With ωB97M-V/SMD//B3LYP-D4, we obtain for the 2nd TS for Si-O cleavage with HF₂⁻(aq) as the etching species and the SiH₂(GeH₃)-OH cluster standing in for SiGe (3 further explicit waters, etchant at 1 mol/L, associative path; at this point: 2 H transfers) a Wiberg bond index (WBI) for the Si-O bond to the departing group of 0.44, an intrinsic atomic orbital (IAO) charge on the Si center of 0.95 e and an intrinsic atomic orbital (IAO) charge of the departing oxygen of -0.83 e.
Calculations on the intermediate in the aqueous cleavage of the Si-O bond of Si-OH at a corner of the cube Si8O12, whose other corners bear H (a cluster model of SiO2) by OH⁻ (3 further explicit waters, etchant at 1 mol/L, associative path; at this point: adduct) with ωB97M-V/SMD//B3LYP-D4 yield a Wiberg bond index (WBI) for the Si-O bond to the departing group of 0.69, an intrinsic atomic orbital (IAO) charge on the Si center of 1.87 e and an intrinsic atomic orbital (IAO) charge of the departing oxygen of -0.88 e.
With ωB97M-V/SMD//B3LYP-D4, we obtain for the third transition state in the aqueous cleavage of the Si-O bond of SiF₃-OSiF₃ (a cluster model of SiO₂) by water (helped by H₃PO₄) (3 further explicit waters, etchant at 1 mol/L, associative path; at this point: Si-O breaks and H transfer) a Wiberg bond index (WBI) for the Si-O bond to the departing group of 0.21, an intrinsic atomic orbital (IAO) charge on the Si center of 2.07 e and an intrinsic atomic orbital (IAO) charge of the departing oxygen of -0.97 e.
Calculations on the fourth transition state in the aqueous cleavage of the Si-O bond of SiF3-OAl(OH)2(H2O) (a cluster model of a silicate of Al) by F⁻ (3 further explicit waters, etchant at 1 mol/L, associative path; at this point: H transfer) with ωB97M-V/SMD//B3LYP-D4 yield a Wiberg bond index (WBI) for the Si-O bond to the departing group of 0.43, an intrinsic atomic orbital (IAO) charge on the Si center of 1.99 e and an intrinsic atomic orbital (IAO) charge of the departing oxygen of -0.86 e.
Calculations on the third transition state in the aqueous cleavage of the Si-O bond of Si(OH)F2-OSi(OH)3 (a cluster model of SiO2) by F⁻ with NH4⁺ (3 further explicit waters, etchant at 1 mol/L, its parts already together, associative path; at this point: 3 H transfers) with ωB97M-V/SMD//B3LYP-D4 yield a Wiberg bond index (WBI) for the Si-O bond to the departing group of 0.47, an intrinsic atomic orbital (IAO) charge on the Si center of 1.92 e and an intrinsic atomic orbital (IAO) charge of the departing oxygen of -1.00 e.
With ωB97M-V/SMD//B3LYP-D4, we obtain for the second transition state in the aqueous cleavage of the Si-O bond of Si(CH3)2(OH)-OH (a cluster model of a low-k organosilicate) by acid hydrolysis with H3O⁺ (3 further explicit waters, etchant at 1 mol/L, associative path; at this point: Si-O breaks and H transfer) a Wiberg bond index (WBI) for the Si-O bond to the departing group of 0.18, an intrinsic atomic orbital (IAO) charge on the Si center of 1.69 e and an intrinsic atomic orbital (IAO) charge of the departing oxygen of -0.75 e.
With ωB97M-V/SMD//B3LYP-D4, we obtain for the H₃O⁺ acid-hydrolysis intermediate of Si(OH)F₂-OSiH₃ (SiO₂ cluster) on the path to aqueous Si-O bond cleavage (no further explicit waters, etchant at 1 mol/L, associative path; at this point: adduct) a Wiberg bond index (WBI) for the Si-O bond to the departing group of 0.44, an intrinsic atomic orbital (IAO) charge on the Si center of 2.04 e and an intrinsic atomic orbital (IAO) charge of the departing oxygen of -0.80 e.
Calculations on the second transition state in the aqueous cleavage of the Si-O bond of Si(OH)3-OC2H5 (a cluster model of deposited SiO2) by water (3 further explicit waters, in pure water, associative path; at this point: 2 H transfers) with ωB97M-V/SMD//B3LYP-D4 yield a Wiberg bond index (WBI) for the Si-O bond to the departing group of 0.58, an intrinsic atomic orbital (IAO) charge on the Si center of 1.86 e and an intrinsic atomic orbital (IAO) charge of the departing oxygen of -0.79 e.